First-principles data

LiNi3Sn2 (Pnnm), (211) surface, no spin by DFT-r2SCAN -> surface energy 1.12 J/m^2
orthorhombic MgSb2 (Immm, orthorhombic) by r2SCAN+rVV10 -> density 5.73 g/cm3, energy above the lowest-energy combination of other phases 140 meV per atom, energy of cohesion 2.60 eV/atom, DOS(E_F) 0.37 per eV per atom